First-principles data

formula; system; theory; remark; result
clean cobalt (0001) surface; inhibitor layer of aniline (bound by aniline → C6H6N* + ½ H2), 1.47 nm² supercell; optB88-vdW//r2SCAN+rVV10; r2SCAN+rVV10 missed its lab check on layers' densities and losses; "ΔE per molecule added, θ = 0 → 0.7 nm⁻² -1.27 eV; ΔE per molecule added, θ = 0.7 → 1.4 nm⁻² -0.99 eV; ΔE per molecule added, θ = 1.4 → 2 nm⁻² -0.82 eV; ΔE per molecule added, θ = 2 → 2.7 nm⁻² -0.54 eV"
amorphous In-Ga-Zn oxide (In:Ga:Zn = 2:1:2); "O atom (neighbours Zn at 1.95 Å (which has 3 O), Zn at 1.99 Å (4 O), In at 2.07 Å (4 O); 2.84 Å from the defect) at an O vacancy holding one H (charge +1; as H on metal; the missing O was bonded to 1 In, 1 Ga and 2 Zn; nearest metals Zn at 2.0 Å, Zn at 2.0 Å, Ga at 2.2 Å, In at 2.9 Å and Zn at 3.1 Å)"; HSE06 on r2SCAN geometries; "such values missed their lab check; a learned potential made the glass; includes a lasting rearrangement of the glass"; "electric quadrupole coupling constant C_Q of the O-17 nucleus 2.17 MHz; quadrupolar asymmetry 0.75"
clean molybdenum (110) surface; NH3 adsorbed, 1.12 nm² supercell; optB88-vdW//r2SCAN+rVV10; not checked against measurements; molecular ΔE_ads (negative for binding) -1.12 eV
CH3NHCH2CH adsorbed on Ni(111); -; rev-vdW-DF2; -; "shortest C–Ni bond length between adsorbate and surface 1.90 angstrom; shortest N–Ni bond length between adsorbate and surface 2.04 angstrom; C–H bond distance in the adsorbate 1.15 angstrom; length of the C–C bond in the adsorbed state 1.52 angstrom; max. C-N bond length (adsorbate) 1.49 angstrom"
cubic SiC (3C, F-43m) with 3.12% of the carbon atoms replaced by antimony (1.5×10²¹ cm⁻³); non-SOC calculation, ordered array of neutral impurities, host at its undoped r2SCAN lattice constants; LAK on r2SCAN geometries; not checked against measurements; "carrier group velocity at the Fermi surface divided by that of the pristine host band, corrected for the array's zone folding 1.02; unfolded-band spectral weight at k_F 70 %; Sb band character at E_F 6.1 %; replaced-atom character of the undoped band at the Fermi surface 0.8 %"
amorphous indium zinc oxide with an atomic In:Zn ratio of 1:5; "O atom (bonded to 4 Zn; 3.90 Å from the defect) at an O vacancy holding two H (charge +2; as one H on metal and a hydroxyl; the missing O was bonded to 3 In; nearest metals In at 2.1 Å, In at 2.2 Å, In at 2.9 Å, Zn at 3.5 Å and In at 3.6 Å)"; LAK on r2SCAN geometries; "such values missed their lab check; a learned potential made the glass"; electric quadrupole coupling constant C_Q of the O-17 nucleus 1.93 MHz
gas-phase adduct of PtCl2(CO)2 with H2O preceding oxidative addition to form PtH(OH)Cl2(CO)2; 2S+1 = 1; PBE0-D3(BJ)//ωB97X-D3(BJ); not checked against measurements; H(298 K) − ΣH(free reactants, 298 K) -19.7 kJ mol⁻¹
TiN(100) (clean surface); reaction InCp → In* + C5H5* (InCp = (cyclopentadienyl)indium), 1.16 nm² supercell; optB88-vdW//r2SCAN+rVV10; "r2SCAN+rVV10 missed its lab check on barriers; a lower path may exist"; apparent activation energy relative to the separated reactants -0.38 eV
cubic aluminum antimonide; C-for-Sb substitution (CSb), defect charge of -1; DFT-r2SCAN; -; "distance between C and its 4 nearest Al neighbours 2.04 angstrom; C–Al bond-stretching stiffness for each of the 4 Al atoms closest to C 6.0 eV/Å²"
amorphous indium zinc oxide with an atomic In:Zn ratio of 2:1; "In atom (neighbours O at 2.12, 2.15, 2.16, 2.18 and 2.25 Å; H at 2.12 Å; nearest metal In at 3.19 Å; 2.12 Å from the defect) at interstitial H (charge 0; as H on metal; nearest metals Zn at 1.7 Å, In at 2.1 Å, Zn at 3.0 Å, Zn at 3.3 Å and In at 3.4 Å)"; HSE06 on r2SCAN geometries; "a learned potential made the glass; the structure isn't a minimum in HSE06; this method's Ga and In couplings were 30 to 70% too small in two measured radicals; the isotropic part lacks core polarization; this form is never the stable one in HSE06"; "isotropic part of the ¹¹⁵In hyperfine tensor -284 MHz; ¹¹⁵In A-tensor principal value (smallest by absolute value) -255 MHz; middle eigenvalue of the In-115 hyperfine matrix (ordered by magnitude) -297 MHz; largest-magnitude principal value of the ¹¹⁵In hyperfine tensor -301 MHz"
dissociative electron attachment to gas-phase ZrCl4(OH2) producing ZrCl4⁻ and H2O; -; B2GP-PLYP-D3(BJ)//ωB97X-D3(BJ); not checked against measurements; 0 K thermochemical threshold energy -0.90 eV
gas-phase reaction Pt(acac)2 → Pt(acac)(CH3) + CH3C(O)CHCO; acac: acetylacetonate; transition-state theory on ωB97M-V//PBE0-D3(BJ) with Lindemann falloff; "this method missed its lab check on main-group rates; the saddle lies below the separated products; a bond opens before this saddle, over an unknown barrier"; upper-limit log10 k (k in s⁻¹) at 300 °C with 100 Pa of N2 as bath gas -5.2